Computed values

Task: estimate the rev-vdW-DF2 result for Al(iPr-amd) adsorbed on Al/Co-terminated CoAl(110) (iPr-amd: N,N'-diisopropylacetamidinate).
Answer: smallest bond length between Al of the adsorbate and Co of the surface 2.43 angstrom, shortest adsorbate-surface Al-Al bond length 2.83 angstrom, adsorbate Al–C bond length 2.37 angstrom, longest C-C bond length in the adsorbate 1.53 angstrom, d_max(Al-N) within the adsorbate 1.96 angstrom and d_max(C-N) within the adsorbate 1.46 angstrom

Q: What does r2SCAN+rVV10 give for AlMeCl2 adsorbed on bare CoSi2(111), ending in a Si-Co-Si trilayer (not dissociated, surface concentration 0.91E14 cm-2) (remark: at best metastable, as a reacted form is lower in r2SCAN+rVV10)?
A: The shortest Al_ads–Co_surf bond distance is 2.40 angstrom, the shortest Cl_ads–Si_surf bond distance is 2.31 angstrom, the largest change in Al-Cl bond length on adsorption is 0.246 angstrom, the largest change in Al-C bond length on adsorption is 0.021 angstrom and the largest change in C-H bond length on adsorption is 0.003 angstrom.

Task: estimate the rev-vdW-DF2 result for AlH2(iPr-amd) adsorbed on Co(0001) (iPr-amd: N,N'-diisopropylacetamidinate).
Answer: smallest bond length between Al of the adsorbate and Co of the surface 2.30 angstrom, smallest bond length between N of the adsorbate and Co of the surface 2.16 angstrom, smallest bond length between H of the adsorbate and Co of the surface 1.59 angstrom, longest C-C bond length in the adsorbate 1.53 angstrom, adsorbate Al–N bond length 1.84 angstrom and d_max(C-N) within the adsorbate 1.49 angstrom